First-principles data

Calculations on [Fe(C4H5O4)(OH)(H2O)4]⁺ dissolved in water (octahedral, sextet, ligand bound by 1 carboxyl O, protonated at carboxyl O; ligand, in any protonation state: succinate) with B3LYP-D4/C-PCM with 12 explicit outer waters yield an average bond distance between Fe and the carboxyl O of the ligand of 2.019 Å, a ⟨r(Fe–O_OH)⟩ of 1.892 Å, a mean Fe–O(water) bond distance of 2.101 Å, a number of hydrogen bonds accepted from the solute by outer-shell water molecules of 8 and a number of hydrogen bonds accepted from outer-sphere water molecules of 5.

Calculations on aqueous [Fe(C2H3O2)(H2O)5]⁺ (octahedral, quintet, ligand bound by 1 carboxyl O; ligand, in any protonation state: acetate) with B3LYP-D4/C-PCM with 12 explicit outer waters yield an average bond distance between Fe and the carboxyl O of the ligand of 2.082 Å, a mean Fe–O(water) bond distance of 2.193 Å, a number of hydrogen bonds accepted from the solute by outer-shell water molecules of 9 and a number of hydrogen bonds accepted from outer-sphere water molecules of 5.

With B3LYP-D4/C-PCM with 12 explicit outer waters, we obtain for aqueous [Fe(C3H5NO2S)(H2O)3]⁺ (octahedral, sextet, ligand bound by 1 amine N, 1 carboxyl O and 1 thiol S; ligand, in any protonation state: L-cysteinate) (remark: a ligand is largely a radical, so the oxidation state is only formal) an average bond distance between Fe and the carboxyl O of the ligand of 2.067 Å, a ⟨r(Fe–N_amine)⟩ of 2.164 Å, a mean bond length from Fe to the ligand's thiol S of 2.367 Å, a mean Fe–O(water) bond distance of 2.100 Å, a number of hydrogen bonds accepted from the solute by outer-shell water molecules of 8 and a number of hydrogen bonds accepted from outer-sphere water molecules of 5.